Computed values

β-Si₃N₄, (P_Si + B_Si) complex, charge +1, spin 1/2, about C1 symmetry, nucleus: Si with 4 N at 1.72 to 1.82 Å, 1.82 Å from the atom with the most spin by r²SCAN on HSE06 geometries => atomic spin population (Voronoi partitioning) -0.003 electrons
Si, (Zn_Si + C_Si) complex, charge -1, spin 1/2, about Cs symmetry, nucleus: Si with 4 Si at 2.35 to 2.36 Å, 3.88 Å from the atom with the most spin, mean of 2 alike by HSE06 => atomic spin population (Voronoi partitioning) 0.017 electrons, net s-electron spin within the atom's projector augmented-wave sphere 0.001 electrons, p-projected spin magnetization within the atom's PAW sphere 0.007 electrons
bixbyite In₂O₃ (space group No. 206), Co_In center, charge 0, spin 2, on the In site with 6 O at a mean 2.18 Å, about S6 symmetry, nucleus: In with 6 O at 2.13 to 2.24 Å, 3.81 Å from the atom with the most spin, mean of 6 alike by PBEsol on HSE06 geometries => atomic spin population (Voronoi partitioning) 0.004 electrons
monoclinic ZrO₂, La_Zr center, charge +1, spin 1, about C1 symmetry, nucleus: La with 7 O at 2.32 to 2.42 Å, part of the defect, 2.35 Å from the atom with the most spin by PBEsol on HSE06 geometries (remark: a lower, rearranged state exists) => atomic spin population (Voronoi partitioning) 0.044 electrons
baddeleyite-type HfO₂, (V_O + F_O) complex, charge 0, spin 1/2, on the O site with 4 Hf at a mean 2.20 Å and the O site with 3 Hf at a mean 2.08 Å, about C1 symmetry, nucleus: Hf with 6 O at 2.04 to 2.25 Å, 3.29 Å from the atom with the most spin by DD-PBE0 on HSE06 geometries => atomic spin population (Voronoi partitioning) 0.082 electrons
InGaZnO4 (space group P2/m), Sn on Ga's site next to a vacancy of Ga, Ga and Zn ordered in rows, charge -1, spin 1/2, about C1 symmetry, nucleus: Sn with 5 O at 1.94 to 2.06 Å, part of the defect, 4.01 Å from the atom with the most spin by DD-PBE0 on HSE06 geometries (remark: this charge is never the stable one) => atomic spin population (Voronoi partitioning) 0.000 electrons
alpha-quartz SiO₂, N_O center, charge 0, spin 1/2, about C1 symmetry, nucleus: Si with 3 O at 1.61 to 1.62 Å and 1 N at 1.70 Å, 1.7 Å from the atom with the most spin, mean of 2 alike by PBEsol on HSE06 geometries => atomic spin population (Voronoi partitioning) 0.008 electrons
zincblende SiGe, V_Si center, an ordered alloy, charge -2, spin 1, about C3v symmetry, nucleus: Ge with 3 Si at 2.41 to 2.44 Å, with the most spin, mean of 3 alike by DD-PBE0 on HSE06 geometries (remark: the ground state is unsure) => atomic spin population (Voronoi partitioning) 0.261 electrons
GaAs, (Hᵢ + V_As) complex, charge +1, spin 1/2, about Cs symmetry, nucleus: Ga with 3 As at 2.46 to 2.48 Å and 1 H at 2.79 Å, with the most spin by DD-PBE0 on HSE06 geometries (remark: this charge is never the stable one) => atomic spin population (Voronoi partitioning) 0.318 electrons
4H-SiC, (V_Si + N_C) complex, 4H polytype, charge -1, spin 1, on the hexagonal site of C and the quasi-cubic site of Si, about Cs symmetry, nucleus: Si with 4 C at 1.84 to 1.90 Å, 1.84 Å from the atom with the most spin, mean of 2 alike by PBEsol on HSE06 geometries => atomic spin population (Voronoi partitioning) 0.019 electrons
wurtzite GaN (space group P63mc), Co on Ga's site, charge -1, spin 3/2, about C3v symmetry, nucleus: Co with 4 N at 2.02 to 2.03 Å, part of the defect and with the most spin by DD-PBE0 on HSE06 geometries => atomic spin population (Voronoi partitioning) 2.618 electrons
tetragonal ZrSiO₄ (space group No. 141), V_Si center, charge -3, spin 1/2, about Cs symmetry, nucleus: Zr with 8 O at 1.91 to 2.37 Å, 4.52 Å from the atom with the most spin by DD-PBE0 on HSE06 geometries (remark: this charge is never the stable one) => atomic spin population (Voronoi partitioning) 0.001 electrons
Si2N2O (space group Cmc21), Ti on Si's site, charge -1, spin 1/2, about C1 symmetry, nucleus: Si with 1 O at 1.64 Å and 3 N at 1.67 to 1.75 Å, 2.99 Å from the atom with the most spin by PBEsol on HSE06 geometries => atomic spin population (Voronoi partitioning) 0.010 electrons
monoclinic HfZrO₄ (space group No. 7), Si_Hf center, polar orthorhombic phase, Hf and Zr in alternate (001) planes, charge +1, spin 1/2, about C1 symmetry, nucleus: Hf with 7 O at 2.04 to 2.22 Å, 2.04 Å from the atom with the most spin by PBEsol on HSE06 geometries => atomic spin population (Voronoi partitioning) -0.013 electrons
zircon-type HfSiO₄, (V_O + V_Hf) complex, charge -3, spin 1/2, about Cs symmetry, nucleus: O with 1 Si at 1.63 Å and 2 Hf at 2.19 to 2.28 Å, 1.63 Å from the atom with the most spin by r²SCAN on HSE06 geometries => atomic spin population (Voronoi partitioning) 0.094 electrons
diamond (C), F_C center, charge -1, spin 1, about C3v symmetry, nucleus: C with 4 C at 1.54 to 1.55 Å, 2.51 Å from the atom with the most spin, mean of 3 alike by r²SCAN on HSE06 geometries => atomic spin population (Voronoi partitioning) 0.014 electrons
cubic Y₂O₃ (space group No. 206), Oᵢ center, charge -1, spin 1/2, about C1 symmetry, nucleus: Y with 7 O at 2.25 to 2.46 Å, 2.46 Å from the atom with the most spin by PBEsol on HSE06 geometries (remark: this charge is never the stable one) => atomic spin population (Voronoi partitioning) 0.005 electrons